Relaxed structures from a DFT study of these cases:
- C on O's site with added H near the interface of amorphous Al2O3 on amorphous InGaZnO4
- C on O's site near the interface of amorphous Al2O3 on amorphous InGaZnO4

They can include metastable forms and reference structures, such as a clean host or a free molecule. Learned potentials proposed many of the starting structures, and made any amorphous part.

A periodic cell (Al52CGa20In20O157Zn20, charge +3, net moment 1 μB), relaxed in r2SCAN:
270
Lattice="11 0 0 0 11 0 0 0 25.6374" pbc="T T T"
O 0.275 10.118 0.119
Ga 8.326 3.743 0.176
O 7.53 9.593 0.217
In 2.596 4.029 0.496
Zn 3.58 0.465 0.637
O 5.699 7.261 0.683
Zn 6.903 0.353 0.827
Ga 5.678 5.357 1.038
In 9.394 9.228 0.984
O 8.994 5.293 1.082
In 10.925 6.187 1.059
In 3.569 7.627 1.068
O 1.33 7.816 1.082
O 5.717 3.254 1.226
O 3.823 5.489 1.256
Zn 10.929 2.751 1.425
O 9.05 2.61 1.491
O 3.247 9.845 1.648
O 3.284 2.161 1.81
Zn 1.35 9.779 1.786
O 0.891 4.367 2.015
O 0.621 1.05 2.207
O 5.627 0.333 2.416
O 9.541 7.634 2.448
O 8.743 10.72 2.433
Ga 5.179 2.141 2.566
O 6.415 5.628 2.816
Zn 8.402 5.95 2.84
Ga 2.132 1.612 3.149
O 4.306 7.774 3.094
Ga 10.268 0.321 3.248
Zn 8.652 2.966 3.287
O 0.918 6.723 3.539
O 0.307 9.727 3.501
In 4.226 9.923 3.546
O 6.982 2.135 3.657
Ga 1.168 4.904 3.753
Zn 5.015 4.803 3.858
Ga 10.617 7.991 3.908
O 3.124 5.226 4.119
Zn 2.771 7.15 4.128
O 1.399 2.905 4.241
In 7.348 10.993 4.162
O 2.795 0.332 4.251
O 4.506 2.803 4.293
O 9.401 4.452 4.263
In 6.04 7.408 4.306
O 6.006 9.472 4.547
O 9.833 1.531 4.562
O 8 6.961 4.89
Zn 1.526 10.046 5.065
O 2.909 8.742 5.159
Ga 6.149 2.586 5.261
Zn 10.689 3.235 5.383
In 2.839 3.717 5.499
O 6.272 4.402 5.465
O 8.827 10.101 5.45
O 0.928 4.837 5.739
O 10.718 8.082 5.73
In 8.31 5.117 5.917
O 6.668 1.073 6.067
O 5.046 6.744 6.095
In 9.881 0.548 6.524
Zn 0.365 6.443 6.649
In 8.753 8.265 6.555
In 3.9 8.238 6.94
O 0.942 10.655 6.856
O 2.74 2.321 7.171
O 10.196 2.585 7.175
O 4.332 10.28 7.205
O 3.95 4.119 7.326
Zn 5.73 5.326 7.293
Zn 2.772 0.307 7.443
O 9.457 6.261 7.355
O 1.754 7.547 7.612
O 7.514 4.293 7.73
O 7.053 8.697 7.672
In 6.365 10.719 7.666
C 3.628 3 7.832
Ga 0.81 9.13 7.972
O 8.492 0.396 8.118
In 8.074 2.457 8.579
O 10.072 8.963 8.619
O 6.154 1.604 8.918
In 0.186 3.038 9.014
Zn 8.622 5.412 8.987
O 4.224 8.145 9.061
O 5.792 5.859 9.182
O 3.442 0.621 9.426
Ga 4.5 2.139 9.359
O 0.126 1.013 9.482
Zn 2.225 7.366 9.546
In 6.379 7.925 9.499
O 1.883 9.508 9.481
O 9.352 3.733 9.749
Ga 3.926 9.815 9.843
O 5.875 10.044 9.868
In 9.507 10.833 9.932
O 1.733 3.933 9.973
O 8.263 6.961 10.196
Ga 9.932 7.834 10.164
Zn 1.656 0.263 10.317
O 0.407 6.797 10.322
Ga 4.719 5.213 10.505
O 8.258 1.366 10.627
O 4.407 3.388 10.691
Zn 6.505 0.671 10.774
O 3.225 6.36 10.836
O 9.777 9.299 11.318
Ga 2.645 3.099 11.405
O 2.131 1.411 11.749
In 1.1 5.421 11.716
O 3.481 9.413 11.731
In 9.177 2.783 11.867
Ga 4.327 7.421 12.046
O 5.487 5.854 12.082
Zn 7.617 6.283 12.069
O 5.327 1.067 12.221
O 5.909 8.415 12.193
O 0.006 3.637 12.267
O 8.144 4.517 12.445
O 2.704 4.35 12.698
Zn 5.064 10.22 12.682
O 10.12 0.998 12.815
Ga 0.914 1.228 13.108
Ga 9.831 8.976 13.158
O 8.384 7.73 13.269
Ga 2.313 9.099 13.302
O 0.577 8.283 13.412
Zn 4.341 4.81 13.522
O 3.245 7.407 13.483
Ga 5.968 1.971 13.664
O 7.818 2.155 13.738
O 0.368 5.67 13.674
Ga 6.795 8.403 13.912
O 1.618 10.733 13.883
O 5.871 3.768 14.01
Al 0.05 3.998 14.111
Al 7.737 4.049 14.098
O 6.377 10.181 14.176
O 0.967 2.5 14.366
Al 0.612 7.023 14.693
O 9.519 9.932 14.675
In 9.331 1.056 14.847
O 9.419 3.763 14.875
O 7.46 5.596 15.045
O 3.223 9.278 15.065
O 4.145 5.725 15.328
Al 3.674 7.54 15.33
O 5.734 7.615 15.286
O 5.347 1.443 15.365
Al 2.032 10.455 15.642
O 1.999 6.802 15.701
O 10.234 7.279 15.727
O 3.093 3.433 15.795
Al 6.234 10.957 15.751
Al 5.833 5.741 15.871
Al 1.426 2.548 16.095
O 0.682 4.293 16.054
Al 2.467 5.077 16.068
Al 8.658 6.513 16.057
Al 9.849 9.011 16.205
O 7.873 0.34 16.283
O 2.274 1.031 16.288
O 8.157 8.261 16.328
O 0.546 9.685 16.329
Al 4.625 2.789 16.366
O 10.55 1.892 16.529
Al 9.803 3.586 16.7
O 5.759 4.131 16.766
O 5.551 9.772 16.837
Al 6.517 8.235 16.971
O 8.932 5.17 17.206
O 8.076 2.852 17.276
O 3.95 7.693 17.29
O 6.651 6.406 17.408
Al 7.275 4.371 17.649
O 2.755 10.205 17.672
Al 7.919 1.206 17.816
O 2.523 5.249 17.833
O 4.311 1.97 17.879
Al 4.197 9.333 17.853
Al 1.02 9.633 18.035
Al 2.668 1.095 18.118
O 1.562 2.608 18.061
Al 2.721 6.909 18.328
O 10.145 9.132 18.402
O 10.343 3.543 18.52
O 6.489 0.577 18.639
Al 10.905 1.812 18.628
Al 1.166 4.342 18.626
O 1.377 8.011 18.569
O 6.762 8.53 18.736
O 0.88 0.221 18.836
O 9.337 0.859 18.791
O 0.13 5.782 18.884
Al 9.468 5.08 19.23
Al 7.221 6.818 19.175
Al 10.704 7.47 19.242
O 8.961 6.879 19.333
Al 5.114 1.57 19.42
O 7.472 4.796 19.359
O 4.554 9.394 19.63
Al 9.48 10.307 19.601
Al 6.393 10.017 19.771
O 3.378 0.929 19.85
O 3.456 6.784 19.93
O 1.906 4.284 20.309
O 5.923 2.896 20.395
O 5.949 6.454 20.368
O 0.48 1.918 20.489
O 8.011 10.181 20.496
Al 0.974 0.228 20.72
Al 4.826 7.81 20.733
Al 6.128 4.7 20.789
O 5.606 0.427 20.869
O 2.102 9.868 20.944
Al 3.806 10.537 20.923
O 9.755 4.731 20.961
O 0.124 7.537 20.966
O 10.478 10.358 21.024
Al 2.946 5.526 21.051
Al 1.328 3.064 21.442
O 6.151 8.855 21.463
Al 6.513 1.794 21.727
O 4.365 4.635 21.654
Al 0.047 5.827 21.81
Al 1.68 8.19 21.767
O 3.601 8.239 22.007
O 1.815 6.316 22.143
Al 7.566 9.621 22.105
O 8.175 2.356 22.199
O 7.157 4.889 22.308
O 2.717 2.444 22.417
Al 8.822 4.175 22.384
O 0.489 4.021 22.608
O 3.947 10.94 22.727
O 0.93 0.466 22.782
Al 10.496 10.11 22.77
Al 4.117 3.413 22.909
O 9.011 9.004 22.901
O 7.06 0.135 23.06
O 5.569 2.417 23.118
O 9.823 5.998 23.093
Al 2.572 0.868 23.241
O 0.73 8.846 23.242
Al 4.147 7.942 23.634
Al 8.364 1.41 23.715
Al 6.559 5.782 23.727
O 5.003 6.459 23.661
Al 9.249 7.46 23.77
Al 5.388 10.86 23.766
O 9.786 0.396 23.97
O 9.269 3.667 24.139
O 7.568 7.174 24.246
O 5.374 9.153 24.236
Al 0.046 3.93 24.266
O 4.004 3.478 24.68
Al 0.454 0.708 24.758
O 2.826 8.155 24.757
O 2.264 0.653 24.918
Al 1.037 8.48 24.983
O 7.449 1.989 25.146
Al 5.677 2.69 25.055
O 6.649 4.607 25.111
O 5.207 0.834 25.247
O 0.429 2.447 25.185
O 0.979 5.098 25.179
O 10.238 7.776 25.218
Al 6.56 8.278 25.223

A periodic cell (Al52CGa20In20O157Zn20, charge +4), relaxed in r2SCAN:
270
Lattice="11 0 0 0 11 0 0 0 25.6374" pbc="T T T"
Ga 8.322 3.772 0.333
O 7.591 9.506 0.273
O 0.29 9.941 0.288
In 2.616 3.94 0.545
Zn 6.987 0.31 0.556
Zn 3.569 0.569 0.59
O 5.712 7.248 0.751
Ga 5.735 5.342 1.098
In 3.563 7.481 1.077
In 9.428 9.086 1.087
O 5.917 3.257 1.216
O 9.032 5.285 1.232
In 10.987 6.145 1.203
O 1.402 7.732 1.184
O 3.88 5.374 1.424
O 3.374 9.802 1.441
O 9.091 2.603 1.594
O 3.239 2.184 1.707
Zn 10.983 2.893 1.661
O 0.514 0.985 1.819
Zn 1.515 9.661 1.848
O 5.894 0.315 2.231
O 1.002 4.416 2.239
Ga 5.713 2.104 2.564
O 9.704 7.552 2.603
O 8.907 10.547 2.575
O 6.415 5.591 2.909
Zn 8.498 5.865 3.039
Ga 10.47 0.292 3.139
In 4.537 9.927 3.14
O 4.239 7.789 3.166
Zn 8.721 2.856 3.421
Ga 2.876 1.933 3.474
O 0.514 9.714 3.579
O 1.083 6.675 3.769
O 7.096 1.994 3.872
Zn 4.99 4.674 3.921
O 4.613 2.637 4.013
Ga 1.469 4.839 3.977
Ga 10.813 7.983 4.02
O 3.102 0.202 4.064
In 7.527 10.894 4.197
Zn 2.849 7.222 4.32
In 6.077 7.34 4.274
O 6.138 9.402 4.326
O 9.389 4.376 4.367
O 10.042 1.428 4.535
O 1.727 2.899 4.506
O 3.26 5.209 4.643
O 8.023 6.85 4.964
Zn 1.796 10.165 5.023
Zn 10.785 3.14 5.362
O 6.342 4.19 5.435
Ga 5.909 2.375 5.503
O 2.697 8.596 5.677
O 8.757 10.015 5.665
O 0.847 4.77 5.873
O 10.717 8.027 5.869
In 8.251 4.962 6.008
O 5.268 6.766 6.108
O 6.814 0.923 6.165
In 2.788 3.93 6.35
C 3.62 10.903 6.521
In 9.75 0.581 6.562
In 8.672 8.145 6.637
O 4.636 10.4 6.599
O 0.709 10.621 6.652
O 4.495 2.737 6.81
Zn 0.2 6.283 6.766
O 9.793 2.698 7.084
Zn 5.58 5.074 7.075
In 3.613 7.442 7.152
O 9.355 6.143 7.403
Ga 0.64 8.93 7.476
Zn 1.863 0.757 7.705
O 1.882 2.638 7.655
O 1.523 7.312 7.821
O 3.769 5.35 7.885
O 7.106 8.659 7.925
In 6.721 10.691 7.88
O 7.246 4.463 7.959
O 8.632 0.46 8.356
O 10.033 8.864 8.417
Ga 4.366 2.215 8.582
In 8.013 2.563 8.593
O 6.096 1.62 8.804
In 0.216 3.153 8.797
O 4.3 8.29 8.888
O 3.416 0.637 9.037
Zn 8.592 5.452 9.085
O 0.227 1.062 9.246
O 1.832 9.559 9.32
O 9.422 3.789 9.713
Ga 3.895 5.303 9.75
Ga 3.828 9.862 9.721
Zn 1.672 7.656 9.781
In 6.297 8.012 9.771
O 5.782 10.164 9.927
O 4.168 3.429 9.981
Ga 9.778 7.994 10.014
O 1.549 4.122 10.065
O 8.185 7.008 10.21
Zn 1.648 0.237 10.269
In 9.602 0.198 10.274
O 5.316 6.249 10.546
O 0.053 6.822 10.51
O 8.055 1.621 10.642
Zn 6.23 1 10.681
O 2.797 6.472 10.781
Ga 2.711 3.092 11.132
O 9.657 9.374 11.246
O 2.195 1.43 11.608
O 3.505 9.395 11.604
In 1.032 5.384 11.728
In 9.189 2.899 11.809
Ga 4.26 7.3 11.803
Zn 8.228 6.423 12.115
O 10.254 0.889 12.222
O 5.914 8.248 12.184
O 5.271 1.093 12.292
O 0.025 3.563 12.393
O 2.833 4.272 12.505
O 8.211 4.628 12.472
Zn 5.145 10.171 12.539
Ga 0.925 1.247 12.936
Ga 9.918 9.125 13.091
Ga 2.388 9.102 13.235
O 8.485 7.878 13.31
O 3.368 7.41 13.375
O 0.617 8.324 13.358
O 0.256 5.681 13.648
Ga 6.084 1.948 13.665
O 7.954 2.178 13.696
O 1.675 10.774 13.767
O 5.929 3.779 13.877
Zn 4.075 4.314 13.88
Ga 6.794 8.385 13.892
Al 7.752 4.12 14.104
O 6.399 10.178 14.122
Al 10.997 3.993 14.183
O 0.531 2.208 14.429
Al 0.596 7.05 14.639
O 9.615 10.079 14.625
In 9.416 1.155 14.932
O 9.372 3.798 14.983
O 7.479 5.676 15.014
O 3.209 9.27 14.999
O 4.168 5.734 15.32
Al 3.697 7.541 15.266
O 5.747 7.637 15.281
O 5.446 1.47 15.372
O 3.201 3.432 15.612
O 2.017 6.789 15.584
Al 2.047 10.49 15.565
O 10.248 7.334 15.713
Al 6.283 10.94 15.724
O 0.821 4.258 15.852
Al 5.854 5.796 15.856
Al 2.489 5.087 16.044
Al 1.322 2.5 16.105
Al 8.672 6.564 16.08
O 2.292 1.066 16.242
Al 9.873 9.078 16.182
O 7.909 0.372 16.291
O 8.172 8.326 16.301
O 0.572 9.742 16.297
Al 4.674 2.77 16.391
O 10.514 1.945 16.66
O 5.783 4.159 16.712
Al 9.655 3.566 16.812
O 5.565 9.783 16.814
Al 6.542 8.265 16.986
O 8.91 5.199 17.22
O 3.946 7.707 17.265
O 8.014 2.869 17.363
O 6.674 6.429 17.405
O 2.794 10.245 17.639
Al 7.236 4.427 17.695
O 2.515 5.255 17.801
Al 7.896 1.195 17.868
O 4.321 2.016 17.911
Al 4.217 9.344 17.86
O 1.577 2.663 18.011
Al 1.057 9.668 18.014
Al 2.672 1.117 18.126
Al 2.743 6.918 18.336
O 10.177 9.175 18.389
O 10.343 3.593 18.537
O 1.398 8.031 18.52
O 6.464 0.566 18.658
Al 10.896 1.842 18.662
Al 1.187 4.361 18.685
O 6.768 8.547 18.745
O 0.913 0.267 18.795
O 9.332 0.873 18.82
O 0.154 5.818 18.858
Al 9.489 5.139 19.243
Al 7.235 6.85 19.219
Al 10.74 7.511 19.236
O 8.983 6.927 19.322
O 7.489 4.844 19.388
Al 5.129 1.586 19.485
O 4.561 9.393 19.643
Al 9.49 10.317 19.631
Al 6.386 10.02 19.827
O 3.363 0.959 19.863
O 3.46 6.779 19.941
O 0.489 1.966 20.429
O 1.901 4.292 20.363
O 5.958 6.458 20.398
O 6.011 2.875 20.457
O 8.015 10.201 20.512
Al 0.997 0.238 20.699
Al 6.164 4.692 20.845
Al 4.842 7.823 20.762
O 5.58 0.426 20.895
O 2.111 9.816 20.854
Al 3.783 10.557 20.938
O 9.807 4.796 20.956
O 0.151 7.548 20.969
O 10.488 10.361 21.04
Al 2.961 5.534 21.089
Al 1.305 3.045 21.499
O 6.194 8.856 21.483
O 4.392 4.646 21.678
Al 6.622 1.734 21.837
Al 0.067 5.871 21.825
Al 1.69 8.23 21.784
O 3.619 8.236 22.039
Al 7.61 9.667 22.149
O 1.821 6.323 22.181
O 8.303 2.408 22.265
O 7.225 4.916 22.338
Al 8.922 4.263 22.414
O 0.994 0.526 22.512
O 2.705 2.512 22.524
O 0.418 3.995 22.665
O 3.871 10.973 22.752
Al 4.151 3.433 22.95
Al 10.625 10.278 22.854
O 7.002 0.154 23.016
O 9.078 9.127 23.004
O 5.641 2.494 23.136
O 9.804 6.006 23.107
Al 2.468 0.893 23.29
O 0.779 8.905 23.291
Al 6.617 5.804 23.75
O 5.053 6.466 23.72
Al 4.15 7.923 23.668
Al 5.357 10.848 23.719
Al 9.291 7.519 23.793
Al 8.749 1.779 23.874
O 10.027 0.572 24.206
O 9.346 3.594 24.26
O 7.602 7.212 24.254
O 5.357 9.158 24.283
Al 0.14 3.954 24.369
O 4.085 3.517 24.73
O 2.814 8.023 24.783
O 2.141 0.566 24.949
Al 5.742 2.689 25.021
Al 1.05 8.421 25.027
O 5.216 0.862 25.19
O 7.525 2 25.169
O 6.74 4.663 25.153
Al 6.553 8.259 25.242
O 1.037 5.155 25.277
O 10.287 7.681 25.269
O 0.611 2.597 25.407
Al 0.454 0.76 25.518

A periodic cell (Al52CGa20In20O157Zn20, charge +4), relaxed in r2SCAN:
270
Lattice="11 0 0 0 11 0 0 0 25.6374" pbc="T T T"
O 0.277 10.125 0.129
Ga 8.335 3.745 0.171
O 7.531 9.595 0.232
In 2.606 4.045 0.483
Zn 3.579 0.468 0.624
O 5.712 7.271 0.699
Zn 6.894 0.357 0.807
Ga 5.687 5.366 1.031
In 10.928 6.192 1.044
In 9.4 9.24 0.977
O 9 5.293 1.099
In 3.579 7.632 1.065
O 1.335 7.819 1.089
O 5.734 3.262 1.231
O 3.834 5.492 1.272
Zn 10.946 2.76 1.413
O 9.066 2.611 1.49
O 3.259 9.854 1.653
O 3.301 2.163 1.808
Zn 1.361 9.784 1.78
O 0.897 4.382 2.017
O 0.636 1.062 2.209
O 5.65 0.339 2.43
O 9.551 7.648 2.456
O 8.763 10.718 2.454
Ga 5.187 2.143 2.558
O 6.42 5.643 2.824
Zn 8.397 5.988 2.825
Ga 2.149 1.62 3.144
O 4.314 7.784 3.099
Ga 10.289 0.333 3.246
Zn 8.655 2.995 3.268
O 0.328 9.739 3.509
In 4.244 9.934 3.542
O 0.931 6.732 3.566
O 7.008 2.139 3.666
Zn 5.017 4.801 3.84
Ga 1.19 4.912 3.751
Ga 10.634 8.007 3.908
O 3.137 5.235 4.132
Zn 2.782 7.161 4.132
In 7.363 0 4.158
O 1.417 2.915 4.236
O 2.817 0.347 4.254
O 4.521 2.808 4.29
O 9.402 4.436 4.296
In 6.042 7.414 4.302
O 6.022 9.477 4.55
O 9.872 1.519 4.584
O 8 6.968 4.893
Zn 1.55 10.065 5.058
O 2.922 8.753 5.166
Ga 6.16 2.591 5.258
Zn 10.704 3.233 5.381
In 2.85 3.716 5.5
O 6.275 4.408 5.467
O 8.823 10.111 5.475
O 0.935 4.836 5.743
O 10.714 8.091 5.733
In 8.303 5.126 5.917
O 6.687 1.088 6.077
O 5.061 6.755 6.099
In 9.889 0.554 6.533
Zn 0.371 6.448 6.631
In 8.755 8.27 6.559
O 0.946 10.659 6.847
In 3.918 8.251 6.938
O 2.736 2.321 7.175
O 10.215 2.583 7.18
O 4.345 10.295 7.188
O 3.96 4.11 7.323
Zn 5.728 5.326 7.293
O 9.456 6.263 7.348
Zn 2.779 0.307 7.45
O 1.759 7.552 7.6
O 7.524 4.289 7.726
O 7.06 8.7 7.678
In 6.375 10.725 7.666
C 3.63 2.994 7.833
Ga 0.811 9.131 7.958
O 8.505 0.404 8.126
In 8.074 2.46 8.59
O 10.075 8.972 8.606
O 6.159 1.611 8.916
In 0.188 3.029 9.024
Zn 8.623 5.415 8.986
O 4.238 8.158 9.052
O 5.8 5.868 9.176
O 3.454 0.617 9.421
Ga 4.504 2.14 9.365
O 0.145 0.999 9.457
Zn 2.229 7.374 9.535
In 6.385 7.931 9.511
O 1.888 9.511 9.461
O 9.358 3.737 9.738
Ga 3.944 9.82 9.848
O 1.738 3.937 9.944
O 5.896 10.053 9.852
In 9.52 10.848 9.945
O 8.268 6.97 10.181
Ga 9.935 7.845 10.153
Zn 1.67 0.253 10.319
O 0.405 6.802 10.301
Ga 4.723 5.218 10.5
O 8.264 1.377 10.62
O 4.403 3.398 10.684
Zn 6.513 0.674 10.78
O 3.231 6.372 10.818
O 9.778 9.307 11.304
Ga 2.634 3.115 11.394
O 2.126 1.424 11.731
In 1.094 5.441 11.715
O 3.482 9.428 11.718
In 9.181 2.787 11.879
Ga 4.334 7.423 12.042
O 5.492 5.861 12.071
Zn 7.62 6.292 12.077
O 5.325 1.072 12.207
O 0.016 3.646 12.247
O 5.914 8.423 12.164
O 8.147 4.525 12.428
O 2.702 4.372 12.679
Zn 5.048 10.229 12.694
O 10.126 0.995 12.79
Ga 0.918 1.23 13.1
O 8.383 7.75 13.245
Ga 9.834 8.989 13.153
Ga 2.311 9.102 13.298
O 0.574 8.287 13.394
Zn 4.336 4.811 13.525
O 3.242 7.413 13.467
Ga 5.97 1.978 13.652
O 7.822 2.159 13.713
O 0.349 5.683 13.659
Ga 6.798 8.415 13.903
O 1.624 10.738 13.87
O 5.875 3.776 13.989
Al 0.054 4.009 14.108
Al 7.737 4.06 14.086
O 6.373 10.19 14.162
O 0.969 2.507 14.349
Al 0.604 7.031 14.687
O 9.522 9.946 14.666
In 9.332 1.067 14.841
O 9.417 3.759 14.859
O 7.463 5.611 15.024
O 3.231 9.286 15.046
O 5.347 1.453 15.35
O 4.149 5.735 15.316
Al 3.677 7.548 15.323
O 5.734 7.627 15.269
Al 2.042 10.463 15.636
O 1.999 6.81 15.681
O 10.229 7.291 15.72
Al 6.232 10.967 15.742
O 3.096 3.445 15.777
Al 5.839 5.753 15.859
O 0.683 4.303 16.025
Al 1.428 2.557 16.081
Al 2.466 5.088 16.058
Al 8.65 6.527 16.057
Al 9.85 9.024 16.202
O 7.872 0.351 16.27
O 2.281 1.043 16.273
O 8.153 8.28 16.309
O 0.552 9.692 16.313
Al 4.627 2.8 16.355
O 10.554 1.901 16.514
Al 9.801 3.591 16.692
O 5.765 4.142 16.748
O 5.549 9.782 16.827
Al 6.518 8.248 16.962
O 8.933 5.174 17.193
O 8.078 2.857 17.267
O 3.95 7.7 17.279
O 6.662 6.419 17.391
Al 7.278 4.375 17.642
O 2.758 10.213 17.651
Al 7.921 1.211 17.808
O 2.519 5.258 17.82
Al 4.198 9.34 17.847
O 4.317 1.982 17.868
O 1.564 2.618 18.046
Al 1.023 9.64 18.021
Al 2.673 1.105 18.104
Al 2.724 6.916 18.323
O 10.146 9.141 18.384
O 10.346 3.55 18.509
O 6.491 0.585 18.632
Al 10.909 1.819 18.62
Al 1.172 4.348 18.626
O 1.379 8.02 18.56
O 6.762 8.54 18.728
O 0.886 0.227 18.823
O 9.341 0.864 18.78
O 0.136 5.787 18.886
Al 9.471 5.087 19.224
Al 7.224 6.827 19.166
Al 10.709 7.477 19.234
O 7.473 4.807 19.349
O 8.965 6.888 19.318
Al 5.117 1.582 19.411
O 4.555 9.403 19.624
Al 9.482 10.313 19.591
O 3.382 0.938 19.837
Al 6.396 10.026 19.764
O 3.459 6.791 19.923
O 1.918 4.286 20.303
O 5.924 2.909 20.391
O 5.954 6.465 20.363
O 0.488 1.923 20.48
O 8.014 10.187 20.489
Al 0.979 0.232 20.702
Al 4.827 7.819 20.726
Al 6.132 4.712 20.784
O 5.61 0.438 20.864
O 2.11 9.88 20.947
Al 3.813 10.552 20.915
O 9.753 4.741 20.957
Al 2.95 5.534 21.047
O 0.126 7.549 20.959
O 10.483 10.364 21.014
Al 1.335 3.068 21.435
O 6.149 8.865 21.461
Al 6.515 1.807 21.72
O 4.371 4.648 21.659
Al 0.048 5.837 21.799
Al 1.683 8.195 21.762
O 3.603 8.233 22.007
O 1.814 6.321 22.136
Al 7.57 9.624 22.096
O 8.178 2.361 22.202
O 7.161 4.896 22.307
O 2.721 2.447 22.418
Al 8.826 4.178 22.38
O 0.489 4.023 22.598
O 3.95 10.944 22.724
O 0.925 0.474 22.788
Al 10.501 10.115 22.76
Al 4.121 3.419 22.905
O 9.014 9.01 22.896
O 7.064 0.134 23.062
O 5.574 2.422 23.119
O 9.835 6.007 23.093
Al 2.572 0.869 23.234
O 0.733 8.852 23.243
Al 4.15 7.947 23.634
Al 8.361 1.402 23.71
Al 6.567 5.789 23.725
O 5.01 6.466 23.689
Al 9.257 7.468 23.764
Al 5.39 10.864 23.76
O 9.784 0.393 23.975
O 9.275 3.684 24.142
O 5.375 9.16 24.244
Al 0.052 3.937 24.255
O 7.577 7.179 24.251
Al 0.455 0.713 24.746
O 4.015 3.487 24.681
O 2.831 8.161 24.763
O 2.265 0.651 24.913
Al 5.686 2.698 25.05
Al 1.042 8.486 24.981
O 7.457 1.993 25.146
O 6.659 4.614 25.114
O 5.213 0.84 25.248
O 0.439 2.454 25.179
O 0.986 5.102 25.175
O 10.242 7.782 25.221
Al 6.563 8.281 25.221
